First-principles data

SevenNet-0 (machine-learned potential) gives cubic CrCo2Ge (Fm-3m, cubic) an atomic volume of 11.8 Å3/atom.
GGA-PBEsol predicts that F_S in rhombohedral ordered W0.5Mo0.5S0.5Se1.5 (R3m, rhombohedral) (1 of 4 replaced) (remark: doubtful) has a calculated widest DOS gap near the Fermi level E_F of 0.416 eV.
GGA-PBEsol predicts that the (101) surface of MoSi2-type Ti2Pd (I4/mmm) (11.8 Å film) has a density of states within about 0.2 eV of the Fermi energy of 0.994 states/eV per atom.
HSE predicts that the (010) surface plane of monoclinic Au3Sn2Bi (P2_1/m, monoclinic) (4.2 Å thick) (remark: doubtful: it includes the strain energy of another functional's geometry) has a surface energy of 0.38 J/m2.